First-principles data

the reaction NH* + O* → OH* + N* on Ni2Al3(10-11)
functional: non-spin-polarized r2SCAN+rVV10//rev-vdW-DF2 in VASP
remark: the same calculation in rev-vdW-DF2 missed its lab check; these minima needn't be the lowest
forward Eb with the local minimum just ahead of the TS on the path as initial state: 0.659 eV
reverse barrier from the local minimum just after the transition state: 1.718 eV

β-Si₃N₄(0001), bare and reconstructed, one impact of a neutral 5 eV H atom, impinging along the normal, 0.1 Å from the highest Si atom, its line 0.10 Å from an Si 0.6 Å down from the top and 1.66 Å from an N at the top, 0 K slab, depth counted downward from the host's highest atom, negative above it
functional: r2SCAN molecular dynamics
remark: one trajectory, not a mean
depth of the projectile at t = 12.2 fs: -1.49 Å
depth of the projectile at t = 14.3 fs: -2.10 Å

zirconium(IV) carbide (space group Fm3̄m), Sn diffusing by the vacancy mechanism, substitutional on the C site, paired with V_C
functional: optB86b-vdW on r2SCAN geometries
remark: the same calculation in r2SCAN missed its lab check
diffusion activation energy at constant vacancy concentration: 2.99 eV

Al(C2H5)3 adsorbed on Al/Co-terminated CoAl(110) precovered with 4.4 CO per nm², 0.91 nm² cell
functional: rev-vdW-DF2
remark: a bond is so stretched that an adsorbate may be little more than its pieces; a pose with a barely broken bond is lower; an adsorbed state may be short-lived; it may split as it lands
aluminum–carbon bond length in the adsorbate: 2.00 Å